| compound | case | functional | remark | orders of magnitude in uptake-rate ratio, TiN(100) over SiO<sub>2</sub>, at 150 °C | orders of magnitude in uptake-rate ratio, TiN(100) over SiO<sub>2</sub>, at 250 °C | orders of magnitude in uptake-rate ratio, TiN(100) over SiO<sub>2</sub>, at 350 °C |
|---|---|---|---|---|---|---|
| bare TiN(100) vs. amorphous SiO<sub>2</sub> (4.1 OH nm⁻²) | initial uptake of HfCl4 with no inhibitor, precursor pressure of 10 Pa | transition-state theory on optB88-vdW//r2SCAN+rVV10 (no better than guessing on published processes) | r2SCAN+rVV10 missed its lab check on sticking probabilities; first steps on ideal surfaces, not a film's selectivity; one patch of a glass that a learned potential made; the slab has a lower form; this approach missed its lab check on selectivity; uptake on TiN(100) may be too high | 0.0 | 0.0 | 0.1 |